Task: estimate the r2SCAN result for Nb4TaHf (No. 12).
Answer: interband ε2 (0.5 eV) 108, interband ε2 (0.75 eV) 52, interband ε2 (1 eV) 37, interband ε2 (1.25 eV) 22, interband ε2 (1.5 eV) 17 and interband ε2 (2 eV) 13

Task: estimate the r2SCAN result for Mo8WNb3 (No. 71).
Answer: interband ε2 (0.5 eV) 36, interband ε2 (0.75 eV) 26, interband ε2 (1 eV) 34, interband ε2 (1.25 eV) 37, interband ε2 (1.5 eV) 33 and interband ε2 (2 eV) 25

Q: What does r2SCAN give for Hg4RaF12 (No. 229)?
A: The interband ε2 (0.5 eV) is 6.9, the interband ε2 (0.75 eV) is 1.6, the interband ε2 (1 eV) is 0.57, the interband ε2 (1.25 eV) is 0.25, the interband ε2 (1.5 eV) is 0.14 and the interband ε2 (2 eV) is 0.33.

Task: estimate the r2SCAN result for Zn3Ir2NiLa3 (No. 189).
Answer: interband ε2 (0.5 eV) 79, interband ε2 (0.75 eV) 42, interband ε2 (1 eV) 38, interband ε2 (1.25 eV) 37, interband ε2 (1.5 eV) 25 and interband ε2 (2 eV) 25

Q: What does r2SCAN give for SnAlZn11 (No. 12)?
A: The interband ε2 (0.5 eV) is 235, the interband ε2 (0.75 eV) is 165, the interband ε2 (1 eV) is 128, the interband ε2 (1.25 eV) is 89, the interband ε2 (1.5 eV) is 55 and the interband ε2 (2 eV) is 26.

Task: estimate the r2SCAN result for Au8Pd4Y (No. 139).
Answer: interband ε2 (0.5 eV) 78, interband ε2 (0.75 eV) 46, interband ε2 (1 eV) 32, interband ε2 (1.25 eV) 22, interband ε2 (1.5 eV) 18 and interband ε2 (2 eV) 17

Q: What does r²SCAN+rVV10 give for Rb2MgGaSb2 (Ibam)?
A: The interband ε2 (0.5 eV) is 0.08, the interband ε2 (0.75 eV) is 0.15, the interband ε2 (1 eV) is 0.17, the interband ε2 (1.25 eV) is 0.52, the interband ε2 (1.5 eV) is 6.7 and the interband ε2 (2 eV) is 13.

Q: What does r2SCAN give for SnAgLaCa (No. 216)?
A: The interband ε2 (3 eV) is 8.1 and the interband ε2 (5 eV) is 6.4.